m-HfO₂, Sn–In defect pair (SnHf–InHf)
functional: hybrid DFT (HSE06)
metastable E(-1/-2) - E_VBM: 4.94 eV
metastable E_CBM - E(-1/-2): 0.75 eV
metastable E(-2/-3) - E_VBM: 4.42 eV
metastable E_CBM - E(-2/-3): 1.27 eV